r2SCAN+D4 run on ordered InSe₀.₅S₀.₅, freestanding sheet, bilayer, 180° twist, Se on top of In (remark: doubtful) finished: electron affinity = 4.63 eV
PBE+D3(BJ) run on MoSSe, sheet, two layers, parallel, S over a hollow (remark: doubtful) finished: electron affinity = 3.57 eV
revPBE+D3(BJ) run on Bi₂SeTe₂, freestanding sheet, parallel bilayer, Te-on-Te stacking (remark: doubtful) finished: electron affinity = 4.83 eV
PBE+D3(BJ) run on SnSSe, freestanding sheet, bilayer, 180° twist, S on top of Se (remark: doubtful) finished: electron affinity = 5.07 eV
DFT (r2SCAN) run on MoTe₂, freestanding sheet, 180°-twisted bilayer with Te in the hollow position finished: electron affinity = 3.85 eV
r2SCAN+D3(BJ) run on PbI₂, freestanding sheet finished: electron affinity = 3.60 eV
r2SCAN+rVV10 run on BiSbSe3, sheet, two layers, turned 180°, Se over Sb (remark: doubtful) finished: electron affinity = 4.90 eV
DFT (r2SCAN) run on SnS₂, freestanding sheet, bilayer, 180° twist, S on top of Sn finished: electron affinity = 5.28 eV
optB86b-vdW run on WSeTe, freestanding sheet, bilayer, 180° twist, Te on top of Se (remark: doubtful) finished: electron affinity = 4.63 eV
DFT (PBEsol) run on Tl₂O, freestanding sheet, bilayer, 180° twist, Tl above subsurface Tl finished: electron affinity = 4.07 eV
HSE06@PBE run on MoSTe, freestanding sheet (remark: doubtful) finished: electron affinity = 4.40 eV
DFT (PBE) run on CdI2, sheet finished: electron affinity = 3.83 eV